Computed values

According to a mean-field microkinetic model on rev-vdW-DF2 (worse than guessing on published processes), thermal ALD of Ir on Ir(111) using sequential pulses of Ir(EtCp)(CHD), O2 and NH3 (doses: 10 Pa for 2 s then 100 Pa for 10 s then 100 Pa for 10 s, with 5 s purges, chd: 1,3-cyclohexadiene) (remark: this model missed its lab check; the model has no sink for the precursor's carbon, so any that stays limits growth; etching; that may be false, as this functional puts deposition too far uphill; the outcome rests on a by-product's vapour pressure, which is very unsure; etching may be this functional's error) has a net per-cycle Ir growth at 400 °C of -5.4 atoms/nm².
At the ωB97X-D3(BJ) level, gaseous SiMe2(SH)⁻ (singlet, anion of: dimethyl(sulfanyl)silicon) shows a Si Hirshfeld charge of -0.15 e, a Hirshfeld group charge of each methyl ligand of -0.26 e and a Hirshfeld charge of the sulfanyl group of -0.32 e.
According to RPBE, a single Rh adatom at a B-type step on Rh(111) with Ta in every other edge site (remark: the same calculation in r2SCAN+rVV10 missed its lab check on barriers; the added element's arrangement is assumed) has an upper-terrace diffusion barrier (hopping) of 0.212 eV, a diffusion barrier for hopping along the lower step edge of 0.784 eV, a step-edge crossing barrier for a downward hop, referenced to the adatom at the upper edge of 0.395 eV, a step-edge (Ehrlich–Schwoebel) barrier for interlayer hopping, descent saddle minus terrace saddle of -0.340 eV, a step-edge exchange barrier for downward transport, referenced to the adatom at the upper edge of 0.316 eV and an Ehrlich-Schwoebel (ES) barrier, exchange mechanism, as descent saddle minus terrace saddle of -0.419 eV.
According to LAK, cubic MoAl12 (Im-3) (r2SCAN lattice parameters and atomic positions) has a v_F (Fermi-surface average) of 6.42 ×10⁵ m/s.
At the HSE06 on r2SCAN geometries level, an O atom (bonded to 1 Ga and 3 Zn; 3.39 Å from the defect) at interstitial H (charge -1; as H on metal; nearest metals Zn at 1.6 Å, Zn at 1.7 Å, Ga at 2.7 Å, In at 2.9 Å and In at 3.3 Å) in InGaZnO4 (amorphous, quench rate = 3 K/ps) (remark: such values missed their lab check; a learned potential made the glass; usually not the lowest form at this charge) shows an electric quadrupole coupling constant C_Q of the O-17 nucleus of -2.78 MHz.
According to ωB97M-V/C-PCM//B3LYP-D4, the B-O bond-breaking step in the acid hydrolysis of borosilicate glass by aqueous H3O⁺ (cluster model B(OH)2-OSi(OH)3) (1 further explicit water, etchant at 1 mol/L, associative path) (remark: this method missed its lab check; the change with temperature is unreliable; with so few waters the separated reactants lie too high, so the etchant seems too reactive) has a decadic logarithm of the Eyring–Polanyi rate per bond in s⁻¹ at 80 °C with etchant at 1 mol dm⁻³ of 1.3 and a decadic logarithm of the Eyring–Polanyi rate per bond in s⁻¹ at 160 °C with etchant at 1 mol dm⁻³ of 1.9.
At the RPBE level, the Al vacancy on Al-terminated L10 TiAl(111) (without reconstruction, thermodynamically most stable termination) (remark: the same calculation in r2SCAN missed its lab check on pure metals' adatoms; a lower form of the defect may exist; may include the magnetism of the slab's underside; uses lower magnetic states in which it wasn't relaxed; this ideal face wouldn't be stable in equilibrium) shows a diffusion barrier E_m along [1-10] of 0.73 eV and an E_m⊥, migration barrier perpendicular to the [1-10] direction of 0.73 eV.
According to HSE06, V_O + 2 H near the a-SiO2/a-InGaZnO4 interface (6.4 angstroms inside the InGaZnO4 (amorphous) from interface 1) (remark: one site in one model; a nearby site is lower; a lower state of another sort isn't counted; a lower structure may be missing; the passivant doesn't stay bonded at the defect; not checked against measurements) has an energy released on binding 2 free H atoms at constant charge +2 of 5.62 eV.
At the RPBE//rev-vdW-DF2 level, the reaction SiCl3N(CH3)2* → N(CH3)2* + SiCl3* on Si-terminated hexagonal MoSi2(10-11) shows a transition-state energy referenced to the vapour-phase reactant of 1.92 eV.
At the r2SCAN level, the W–vacancy complex (W_Hf–V_O) in monoclinic hafnium oxide (P21/c) (lowest-energy configuration for each charge state) (remark: the supercell may bias an open shell's anisotropy; not checked against measurements) shows a slope of the defect formation energy versus biaxial strain in the (001) plane (tensile positive) for charge state 0 of 64 meV/% and a strain derivative of the defect formation energy under uniaxial tension along [100], charge state 0 of 17 meV/%.
At the ωB97M-V//ωB97X-D3(BJ) level, the gas-phase dissociative electron attachment e⁻ + TaCl4(SMe) → TaCl4⁻ + SMe (remark: not checked against measurements; a ground state's spin is unsure) shows a thermochemical threshold at 0 K of 0.68 eV.
At the HSE06 on r2SCAN geometries level, an O atom (bonded to 3 In; to 4 In without the defect; 3.26 Å from the defect) at an O vacancy holding one H (charge -1; as H on metal; the missing O was bonded to 3 In; nearest metals In at 1.9 Å, In at 2.0 Å, In at 2.4 Å, In at 2.7 Å and Zn at 4.0 Å) in amorphous In-Zn oxide (In:Zn = 5:1) (remark: such values missed their lab check; a learned potential made the glass; the structure isn't a minimum in HSE06; it may ionize in a larger cell; metals trap two of the electrons, and in HSE06 such forms are almost never as stable as charge +1; the sign means little, as η is near 1) shows an electric quadrupole coupling constant C_Q of the O-17 nucleus of -4.90 MHz.
At the PBEsol (partly with r2SCAN force constants) + T-matrix and Boltzmann transport level, a C-for-O substitution in bixbyite indium oxide (+4 charge state, C relaxes to an interstitial-like position next to the vacated site, phonon scattering by free carriers not included) (remark: the same calculation in r2SCAN missed its lab check on dopants that give free carriers; the defect's scattering is probably a little low; the change in the bonds probably reaches beyond the atoms calculated; rough, as an atom is too loosely held to be harmonic) shows a phonon thermal conductivity at room temperature and a defect density of 1 × 10¹⁷ cm⁻³ of 12.8 W m⁻¹ K⁻¹, a lattice thermal conductivity at room temperature for a defect concentration of 1 × 10¹⁸ cm⁻³ of 12.7 W m⁻¹ K⁻¹, a lattice heat conductivity for 1 × 10¹⁹ defects per cubic centimeter at room temperature of 11.9 W m⁻¹ K⁻¹ and a k_ph (300 K, defect conc. 1e20 cm⁻³) of 8.31 W m⁻¹ K⁻¹.
At the scalar-relativistic r2SCAN level, an isolated pair of neutral Be and Rb atoms (lowest electronic state found, spin-unrestricted) shows a S² expectation value at an internuclear distance of 0.8 Å of 3.76, a S² expectation value at an internuclear distance of 0.9 Å of 0.76, a S² expectation value at an internuclear distance of 1 Å of 0.77, a S² expectation value at an internuclear distance of 1.1 Å of 3.75, a S² expectation value at an internuclear distance of 1.2 Å of 3.75 and a S² expectation value at an internuclear distance of 1.3 Å of 3.75.
According to HSE06, a Si dangling bond (backed by two O and one Si) with added Cl near the interface of SiO2 on Si0.75Ge0.25(110) strained to Si (1.4 Å into the amorphous SiO2 from interface 1) (remark: one site in one model; the site was built around H, so may be tight; a lower structure may be missing; not checked against measurements) has a passivation energy referenced to molecular Cl2 (negative = exothermic, E_F at mid-gap of Si0.75Ge0.25) of -2.73 eV and a passivation reaction energy (negative if exothermic) from HCl, releasing 1/2 H2 (Fermi level at mid-gap of Si0.75Ge0.25) of -1.75 eV.
According to HSE06 on r2SCAN+rVV10 geometries, Ca-Si codoped zincblende Al0.67Sc0.33N with 4.17% and 4.17% of the cations replaced, respectively (zero pressure, one Al28Sc16Si2Ca2N48 SQS) (remark: not checked against measurements) has a ΔE relative to wurtzite of 103.0 meV per formula unit.
At the optB88-vdW on rev-vdW-DF2 geometries level, an ordered monolayer of the phosphonic acid C6H7O3P (R-PO(OH)2 → RPO3H* + ½ H2, R = phenyl) on bare W(110) substrate (coverage 3.54 molecules nm⁻², 1 per surface cell) (remark: this kind of calculation missed its lab check; such changes were mostly too negative; noisy by about 0.05 eV) shows a ΔΦ of -2.24 eV.
At the harmonic transition-state theory on RPBE//rev-vdW-DF2 level, MoOBr3(a) → MoOBr2(a) + Br(a) on the Mo(110) facet (remark: further bonds break past the saddle) shows a log10 of the rate constant of the forward reaction in s⁻¹ at 200 °C of 11.7, a log10 of the rate constant of the forward reaction in s⁻¹ at 300 °C of 11.8, a log10 of the rate constant of the forward reaction in s⁻¹ at 400 °C of 11.9 and a log10 of the reverse rate constant in s⁻¹ at 300 °C, per site at unit coverages of 10.2.
According to HSE06 on r2SCAN+rVV10 geometries, α-PbO2-type TiO2 with 1 Te for Ti in 16 formula units (stress-free) (remark: the same calculation in r2SCAN+rVV10 missed its lab check; these methods wrongly put other TiO2 phases below rutile; the α-PbO2-type cell's phonons weren't tested) has an energy with the rutile phase taken as zero of -11.3 meV per formula unit.
At the rev-vdW-DF2 level, atomic C adsorbed on Al/Sc-terminated Al3Sc(111) precovered with 13.8 N per nm² (1.16 nm² cell) (remark: the surface itself rearranges; the layer rearranges into a higher form than its reference, and a lower one may exist; an adsorbed atom has sunk below the surface; an adsorbed state may be short-lived; the layer has a lower arrangement that the search missed; the layer is metastable) shows an adsorbate net charge from Bader charge analysis of -2.77 e, a change in work function due to adsorption of 0.51 eV and an upper end of the adsorbate's harmonic vibrational spectrum of 643 cm⁻¹.
At the rev-vdW-DF2//r2SCAN+rVV10 level, the removal of one surface atom as H2O(g) on hydroxylated rutile SnO2(110), with 4.7 terminal OH and 4.7 bridging OH per nm², after adsorbing 6.2 HF per nm² (1.29 nm² cell) (remark: not checked against measurements; an upper bound; sensitive to the slab's thickness) shows an E_removal (easiest site found, any ligands from the surface) of 0.78 eV.
According to r2SCAN+rVV10, a gain peak (mostly the O-H stretch of weakly hydrogen-bonded OH bonded to Si) in the infrared difference spectrum (after less before, reacting groups only, field normal to the surface, 20 cm-1 line width) of the step O-H* + Si(nPr)Cl3 → O-Si(nPr)Cl2* + HCl on amorphous SiO2 with a surface OH density of 4.1 nm⁻² (simulation cell of 1.5 nm²) (remark: such values missed their lab check in r2SCAN+rVV10; one small patch, and a learned potential made the glass; the product may have lower forms) has a harmonic vibrational frequency of 3671 cm⁻¹.
According to PBE0-D3(BJ), gaseous Pb(NH2)4 has a permanent electric dipole moment of 0.03 D, an E_HOMO of -7.30 eV, a theoretical H-L gap of 5.65 eV, a zero-point vibrational energy of 263.7 kJ/mol, a molar entropy under standard conditions of pressure, 298 K of 417 J/(mol K) and a harmonic wavenumber of the most intense infrared absorption of 516 cm⁻¹.
At the PBEsol on HSE06 geometries level, the model's 15 Si atoms bonded to three O and one N in the amorphous Si4O5N2 in a stack of Si4O5N2 on (001) silicon (remark: atoms' shifts narrowly missed their lab check; one small model of the interface; the frozen core made Si's shifts 12% too large in test molecules; includes this model's interface dipole) shows an average initial-state Si 2p core-level binding energy shift with respect to the mean line position within the silicon of 1.46 eV, a lowest initial-state Si 2p BE shift with respect to the average line position in the Si interior of 1.10 eV and a maximum initial-state Si 2p core-level shift relative to the mean line inside the Si of 2.07 eV.
At the r2SCAN on HSE06 geometries level, a substitutional Mg dopant in diamond cubic silicon (Fd-3m) (charge -1, spin 1/2, about C3v symmetry, nucleus: Si with 4 Si at 2.34 to 2.36 Å, 6.17 Å from the atom with the most spin, mean of 3 alike) (remark: the isotropic part lacks core polarization) shows an isotropic HFCC of ²⁹Si of -6.81 MHz and an anisotropic part b of the silicon-29 hyperfine interaction (where A∥ = a + 2b) of -2.61 MHz.
According to r2SCAN + T-matrix and Boltzmann transport, Mg on Al's site in wurtzite AlN (P63mc) (charge -1, no free-carrier scattering, 1e20 defects/cm³) (remark: this method missed its lab check on dopants that give free carriers; the defect's scattering is probably a little low) has an average phonon-defect scattering rate at 2 THz due to force-constant changes only of 0.073 ns⁻¹, an average phonon-defect scattering rate at 3 THz due to force-constant changes only of 0.39 ns⁻¹, an average phonon-defect scattering rate at 4 THz due to force-constant changes only of 1.4 ns⁻¹, an average phonon-defect scattering rate at 6 THz due to force-constant changes only of 18 ns⁻¹, an average phonon-defect scattering rate at 8 THz due to force-constant changes only of 48 ns⁻¹ and an average phonon-defect scattering rate at 12 THz due to force-constant changes only of 33 ns⁻¹.
At the DLPNO-CCSD(T)/CBS//B3LYP-D4 plus ωB97M-V/SMD solvation level, the aqueous cleavage of the Si-H bond of SiH(SiH3)2-H (a cluster model of silicon) by HO2⁻ (keeping its O-O bond) (extra explicit waters: 3, etchant: 1 M, mechanism: associative) (remark: this method missed its lab check) shows a free energy of activation ΔG_act (25 °C, max. rise from reactants or any prior minimum) of 80.7 kJ/mol and a decadic logarithm of the Eyring–Polanyi rate per bond in s⁻¹ at 25 °C with etchant at 1 mol dm⁻³ of -1.4.
According to r2SCAN, the F–vacancy complex (F_C–V_Si) in 4H-silicon carbide (at the h site of Si and the k site of C, spin moment 1 μB in charge state +2 and 2 μB in charge state +1) (remark: may be a broken-symmetry spin state; such energies were too low in their lab check) has a vertical PL energy, conduction band electron captured by the defect at q = +2 of 2.02 eV, a vertical optical ionization energy, electron to the conduction band, initial charge state +1 of 2.52 eV, a classical (Franck-Condon) emission energy for radiative hole capture at charge +1 of 0.09 eV and a vertical absorption energy for exciting a valence band electron to the defect at charge +2 of 0.59 eV.
At the scalar-relativistic r2SCAN level, a pair of neutral Ca and Pd atoms in vacuum (lowest-energy spin-unrestricted solution found) shows a number of unpaired electrons (n_α − n_β) at r = 0.25 Å of 0.00, a number of unpaired electrons (n_α − n_β) at r = 0.3 Å of 0.00, a number of unpaired electrons (n_α − n_β) at r = 0.35 Å of 2, a number of unpaired electrons (n_α − n_β) at r = 0.5 Å of 2, a number of unpaired electrons (n_α − n_β) at r = 0.6 Å of 2 and a number of unpaired electrons (n_α − n_β) at r = 0.7 Å of 0.00.
At the scalar-relativistic r2SCAN level, an isolated pair of neutral As and Ag atoms (lowest electronic state found, spin-unrestricted) shows a number of unpaired electrons (n_α − n_β) at r = 0.9 Å of 0.00, a number of unpaired electrons (n_α − n_β) at r = 1 Å of 2, a number of unpaired electrons (n_α − n_β) at r = 1.1 Å of 2, a number of unpaired electrons (n_α − n_β) at r = 1.2 Å of 2, a number of unpaired electrons (n_α − n_β) at r = 1.3 Å of 2 and a number of unpaired electrons (n_α − n_β) at r = 1.4 Å of 2.
According to RPBE, a Ru adatom on a pseudomorphic monolayer of Rh on Ru(0001) (remark: not checked against measurements; the added element's arrangement is assumed) has a ΔE_hop, easy direction of 0.208 eV.
At the r2SCAN+rVV10 level, one Ta atom on a substrate-free 1H-WSe2 single layer with an isolated Se vacancy in the upper atomic plane of Se (remark: this method missed its lab check) shows a binding strength at the deepest site, measured from the isolated atom (positive if bound) of 6.14 eV, an energy at the top of the pass-through barrier, relative to the atom far from the sheet of -1.76 eV, an energy of the Ta atom at its global minimum site, bulk Ta as reference of 2.17 eV, a formation energy of the pass-through transition state, referenced to bulk Ta of 6.54 eV, a most favourable site energy, adatom on the perfect sheet taken as zero of -4.15 eV and a transition-state energy of through-layer migration, adatom on the pristine layer as reference of 0.22 eV.